Q: What does HISS give for V_As near the Al₂O₃/GaAs(001) interface (Ga-terminated GaAs) (distance into GaAs from interface 1 of 4.7 Å, interface 1 being the upper (001) face of GaAs with cation termination, against Al₂O₃, neighbours 4 Ga) (remark: one site in one model; a metastable level in HSE06; a nearby site is lower; a lower state of another sort isn't counted; the same calculation in HSE06 missed its lab check)?
A: The transition level above valence band of GaAs (+3/+2) is 0.24 eV.